First-principles data

We ran SOGGA on Cd3ZnS3Se in P4/mmm, no. 123 (remark: doubtful: it includes the strain energy of another functional's geometry) and found that its formation energy is -0.45 eV per atom.

When CuLuTe2 in R-3m, no. 166 is calculated with TASK, the electron effective mass is 0.30 m_e.

We ran PBEsol on Ni3Co in P63/mmc, no. 194 (-2.4% biaxial strain in the (0001) plane) and found that its strain perpendicular to the (0001) plane is 1.588 %.

We ran r²SCAN on GaB4AsSb4 in Cm (-1.2% biaxial strain in the (001) plane) and found that its total energy per atom referenced to zero strain is 3.735 meV per atom and its avg. in-plane stress (+ = tension) is -2.615 GPa.

We ran HSE06+D3(BJ) on C26H12Br4GaS14 in P21/m, no. 11 (+1.6% biaxial strain in the (001) plane) and found that its DOS near E_F (about ±0.4 eV) is 0.048 states/eV per atom.

When C2N4O4S3 in C2/c, no. 15 (at 3 GPa) is calculated with r2SCAN+rVV10, the m_h* (harmonic average over directions) is 2.127 m_e.

We ran rev-vdW-DF2 on Zr2Sn3Se10 in C2/m, no. 12 (+0.8% uniaxial strain along [010]) and found that its cell volume per atom is 26.2 Å^3/atom.

When BaNiTe2O8 in R-3 (spins 120° spiral) is calculated with LDA+U, the magnetic moment is 0.00 μB per atom.

We ran r2SCAN+D3(BJ) on C14H10N4O4 in P-1, no. 2 (at 1 GPa) and found that its calculated band gap is 2.81 eV.

When SrCrO2 in P4/mmm (on the lattice of SrCuO2) is calculated with r²SCAN, the magnetic moment is 0.98 μB per atom.

We ran PET-OMat-S+D3(BJ) (machine-learned potential) on ScNaV2O7 in C2 and found that its cell volume per atom is 13.9 Å^3/atom.

When InCr4NiSe8 in F-43m is calculated with PET-OMat-S (machine-learned potential), the cell volume per atom is 21.5 Å^3/atom.